First-principles data

| crystal | symmetry | case | theory | mean atomic volume [Å3/atom] |
|---|---|---|---|---|
| ZrHfSe2Te2 | P2/m | uniaxial [100] strain of +1.5% | vdW-DF3-opt1 | 27.7 |
| Al2W3 | R-3m | - | PBEsol | 15.2 |